According to r2SCAN+rVV10, Fm-3m CdO(100) on I-42d SiO2(001) has a shortest distance across of 1.70 Å and an interface dipole of -4.00 eV.

At the r2SCAN+rVV10 level, Fm-3m Pt(110) on I-42d AgGaS2(101) shows a shortest distance across of 2.24 Å and an interface dipole of -0.20 eV.

At the r2SCAN+rVV10 level, MoSi2-type OsAl₂ (101) covered by C49 HfGe₂ (001) shows a shortest distance across of 2.51 Å and an interface dipole of -0.06 eV.

At the r2SCAN+rVV10 level, half-Heusler YNiSb (100) covered by hexagonal TaSi₂ (10-10) shows a shortest distance across of 2.20 Å and an interface dipole of 0.23 eV.

According to r2SCAN+rVV10, P-31c Ti3O(10-10) on Pnma GdGaO3(110) has a shortest distance across of 1.89 Å and an interface dipole of -0.47 eV.

At the r2SCAN+rVV10 level, rhombohedral AlF₃ (11-20) covered by hexagonal NdGa₂ (10-12) shows a shortest distance across of 2.18 Å and an interface dipole of -1.35 eV.

According to r2SCAN+rVV10, SiC (110) (F-43m) covered by orthorhombic ScSi (111) has a shortest distance across of 2.17 Å and an interface dipole of -1.02 eV.

At the r2SCAN+rVV10 level, monoclinic SrNb₂O₆ (010) covered by CuAu-I-type MnPt (110) shows a shortest distance across of 1.90 Å and an interface dipole of 0.85 eV.

At the r2SCAN+rVV10 level, P21/m MoTe2(001) on R-3m AgScO2(0001) shows a shortest distance across of 2.61 Å and an interface dipole of 0.59 eV.

At the r2SCAN+rVV10 level, α-Ge₃N₄ (10-10) covered by rhombohedral Ti₅Al₂C₃ (0001) shows a shortest distance across of 2.02 Å and an interface dipole of 1.24 eV.

At the r2SCAN+rVV10 level, palmierite-type Ba₃V₂O₈ (0001) covered by delafossite PtCoO₂ (0001) shows a shortest distance across of 2.16 Å and an interface dipole of 4.57 eV.

At the r2SCAN+rVV10 level, rhombohedral InSe (0001) covered by rhombohedral Y₂C (0001) shows a shortest distance across of 2.93 Å and an interface dipole of -0.19 eV.